the study of a defect in DD-RSH-CAM (on r2SCAN's structures) gives a nitrogen vacancy defect in w-aluminum nitride a donor ionisation energy E_C − E_D calculated with DD-RSH-CAM of 1.57 eV, a defect acceptor ionization energy E_A − E_V from DD-RSH-CAM of 5.41 eV and a deepest defect level from the nearest band edge (DD-RSH-CAM) of 1.57 eV.

the study of a defect in DD-RSH-CAM (with r2SCAN+rVV10's lattice and size correction) gives a tellurium vacancy defect in orthorhombic Ag2Cs2SiTe4 in Ibam a donor ionisation energy E_C − E_D calculated with DD-RSH-CAM of 1.78 eV and a depth of the deepest anion vacancy level from the nearest band edge (DD-RSH-CAM) of 0.70 eV.

a hydrogen-like model (on r2SCAN+rVV10's band mass) gives an arsenic vacancy defect in tetragonal Mg3As2 (magnesium arsenide) in I-42d (remark: a hydrogen-like estimate) a donor ionisation energy E_C − E_D calculated with DD-RSH-CAM of 0.04 eV.

the study of a defect in DD-RSH-CAM (with r2SCAN's lattice and size correction) gives a fluorine vacancy defect in orthorhombic Cd2ClF4H4N in Pmmn a donor ionisation energy E_C − E_D calculated with DD-RSH-CAM of 1.17 eV, a defect acceptor ionization energy E_A − E_V from DD-RSH-CAM of 5.33 eV and a deepest defect level from the nearest band edge (DD-RSH-CAM) of 1.17 eV.

the study of a defect in DD-RSH-CAM (with r2SCAN+rVV10's lattice and size correction) gives interstitial H in Na5In2Ga3O10 in C2/m a donor ionisation energy E_C − E_D calculated with DD-RSH-CAM of 0.65 eV, a defect acceptor ionization energy E_A − E_V from DD-RSH-CAM of 5.34 eV, a deepest defect level from the nearest band edge (DD-RSH-CAM) of 0.65 eV and a formation energy of interstitial H⁺ with the Fermi level at the valence band maximum (DD-RSH-CAM, H2 gas reference) of -2.77 eV.

the study of a defect in DD-RSH-CAM (with r2SCAN's lattice and size correction) predicts that B on Ge's site in Be2GaGe2N5 in Cmc21 has a donor ionisation energy E_C − E_D calculated with DD-RSH-CAM of 4.07 eV, a defect acceptor ionization energy E_A − E_V from DD-RSH-CAM of 0.67 eV and a deepest defect level from the nearest band edge (DD-RSH-CAM) of 0.67 eV.

the study of a defect in DD-RSH-CAM (with r2SCAN's lattice and size correction) gives a hydrogen interstitial defect in wurtz-stannite CdGeLi2O4 a donor ionisation energy E_C − E_D calculated with DD-RSH-CAM of 0.44 eV, a defect acceptor ionization energy E_A − E_V from DD-RSH-CAM of 5.71 eV, a deepest defect level from the nearest band edge (DD-RSH-CAM) of 0.44 eV and a formation energy of interstitial H⁺ with the Fermi level at the valence band maximum (DD-RSH-CAM, H2 gas reference) of -3.49 eV.

the study of a defect in DD-RSH-CAM (with r2SCAN's lattice and size correction) predicts that substitutional sodium on the strontium site in tetragonal Sr2GaTaO6 (strontium gallium tantalate) in I4/m has a donor ionisation energy E_C − E_D calculated with DD-RSH-CAM of 5.52 eV, a defect acceptor ionization energy E_A − E_V from DD-RSH-CAM of 1.54 eV and a deepest defect level from the nearest band edge (DD-RSH-CAM) of 1.54 eV.

the study of a defect in DD-RSH-CAM (with r2SCAN+rVV10's lattice and size correction) predicts that a tellurium vacancy defect in tetragonal InKTe2 in I4/mcm has a donor ionisation energy E_C − E_D calculated with DD-RSH-CAM of 1.16 eV, a defect acceptor ionization energy E_A − E_V from DD-RSH-CAM of 1.93 eV and a depth of the deepest anion vacancy level from the nearest band edge (DD-RSH-CAM) of 0.97 eV.

the study of a defect in DD-RSH-CAM (with r2SCAN+rVV10's lattice and size correction) predicts that a tellurium vacancy defect in orthorhombic InLiSiTe4 in P222_1 has a donor ionisation energy E_C − E_D calculated with DD-RSH-CAM of 1.82 eV, a defect acceptor ionization energy E_A − E_V from DD-RSH-CAM of 1.81 eV and a depth of the deepest anion vacancy level from the nearest band edge (DD-RSH-CAM) of 0.62 eV.

the study of a defect in DD-RSH-CAM (on r2SCAN's structures) gives a nitrogen vacancy defect in orthorhombic N4SnTiZn2 in Pmn2_1 a donor ionisation energy E_C − E_D calculated with DD-RSH-CAM of 0.66 eV, a defect acceptor ionization energy E_A − E_V from DD-RSH-CAM of 3.19 eV and a depth of the deepest anion vacancy level from the nearest band edge (DD-RSH-CAM) of 0.66 eV.

the study of a defect in DD-RSH-CAM (with r2SCAN's lattice and size correction) gives substitutional phosphorus on the sulfur site in orthorhombic CuKSSe3TiZn in Ama2 a donor ionisation energy E_C − E_D calculated with DD-RSH-CAM of 3.38 eV, a defect acceptor ionization energy E_A − E_V from DD-RSH-CAM of 1.26 eV and a deepest defect level from the nearest band edge (DD-RSH-CAM) of 1.26 eV.

the study of a defect in DD-RSH-CAM (on r2SCAN's structures) predicts that O vacancy in HgTiO3 in P21/c has a donor ionisation energy E_C − E_D calculated with DD-RSH-CAM of 1.77 eV and a deepest defect level from the nearest band edge (DD-RSH-CAM) of 1.77 eV.

the study of a defect in DD-RSH-CAM (on r2SCAN+rVV10's structures) gives an arsenic vacancy defect in tetragonal AsCd2Cs2I3 in P-4m2 a donor ionisation energy E_C − E_D calculated with DD-RSH-CAM of 1.02 eV, a defect acceptor ionization energy E_A − E_V from DD-RSH-CAM of 1.87 eV and a deepest defect level from the nearest band edge (DD-RSH-CAM) of 1.02 eV.

the study of a defect in DD-RSH-CAM (with r2SCAN's lattice and size correction) predicts that a hydrogen interstitial defect in trigonal MgSeTeZn in P3m1 has a donor ionisation energy E_C − E_D calculated with DD-RSH-CAM of 1.68 eV, a defect acceptor ionization energy E_A − E_V from DD-RSH-CAM of 1.10 eV, a deepest defect level from the nearest band edge (DD-RSH-CAM) of 1.10 eV and a formation energy of interstitial H⁺ with the Fermi level at the valence band maximum (DD-RSH-CAM, H2 gas reference) of 0.95 eV.

the study of a defect in DD-RSH-CAM (on r2SCAN+rVV10's structures) gives substitutional nitrogen on the oxygen site in triclinic AsCuIInO3 in P-1 a donor ionisation energy E_C − E_D calculated with DD-RSH-CAM of 3.21 eV, a defect acceptor ionization energy E_A − E_V from DD-RSH-CAM of 1.19 eV and a deepest defect level from the nearest band edge (DD-RSH-CAM) of 1.19 eV.